First-principles data

SCAN run on Ta5Ni in #65 (remark: doubtful: it includes the strain energy of another functional's geometry) finished: total energy with respect to the P4/mmm structure = 4.07 meV atom⁻¹
HSE06 run on ThPb in #141 (remark: doubtful: it includes the strain energy of another functional's geometry) finished: total energy with respect to the P4/mmm structure = 48.31 meV atom⁻¹
RPA@PBEsol run on TiAg in #166 (remark: doubtful: it includes the strain energy of another functional's geometry) finished: total energy with respect to the P4/mmm structure = 65.98 meV atom⁻¹
LDA run on RuCuZn2 in R-3m (remark: doubtful: it includes the strain energy of another functional's geometry) finished: total energy with respect to the P4/mmm structure = 125.4 meV atom⁻¹
PET-OMat-S (machine-learned potential) run on rock-salt LaSb in Fm-3m finished: total energy with respect to the P4/mmm structure = -259.8 meV atom⁻¹
MEAM (force field) run on CrCo in #62 finished: total energy with respect to the P4/mmm structure = -20.40 meV atom⁻¹
PET-OMat-S (machine-learned potential) run on L10 CoNi, input structure: Cmmm, No. 65 finished: total energy with respect to the P4/mmm structure = 0.22 meV atom⁻¹
LDA run on FeAu in #166 (remark: doubtful: it includes the strain energy of another functional's geometry) finished: total energy with respect to the P4/mmm structure = 76.49 meV atom⁻¹
LDA (VWN) run on ordered AuCd0.5Zn0.5 in #139 (remark: doubtful: it includes the strain energy of another functional's geometry) finished: total energy with respect to the P4/mmm structure = 53.67 meV atom⁻¹
r2SCAN+rVV10 run on Pb2HfNbO6 in #107 (remark: doubtful: it includes the strain energy of another functional's geometry) finished: total energy with respect to the P4/mmm structure = 2.41 meV atom⁻¹
optB88-vdW run on Ti4PdCu in #97 (remark: doubtful: it includes the strain energy of another functional's geometry) finished: total energy with respect to the P4/mmm structure = 130.6 meV atom⁻¹
LDA run on VPd2Au in #166 (remark: doubtful: it includes the strain energy of another functional's geometry) finished: total energy with respect to the P4/mmm structure = 69.81 meV atom⁻¹